Computed values

Within r2SCAN+rVV10//rev-vdW-DF2, the reaction RuHOF3* → RuOF3* + H* on Ru(0001) (remark: the same calculation in rev-vdW-DF2 missed its lab check; further bonds break past the saddle) is found to have a transition-state energy relative to the adsorbed reactant of 0.49 eV.
*MoO2Br2 → *MoOBr2 + *O on CH3*-precovered Mo(110), 7.1 CH3* nm⁻² (1.12 nm² cell) was studied in optB88-vdW//rev-vdW-DF2 (remark: the same calculation in rev-vdW-DF2 missed its lab check on clean surfaces' barriers), where its transition-state energy relative to the adsorbed reactant equals 0.94 eV, its Ea,app (from the gas-phase reactant) equals -2.11 eV and its coverage-induced shift of the transition-state energy from its clean-surface value, both relative to the gas phase equals 2.92 eV.
Within RPBE//rev-vdW-DF2, splitting of Rh(CH2CHCH2)2(CH2CHCH)* into co-products Rh(CH2CHCH2)2* and CH2CHCH* on the (211) face of rhodium (remark: the saddle is mainly another motion than the bond's breaking) is found to have a transition-state energy relative to the adsorbed reactant of 0.09 eV.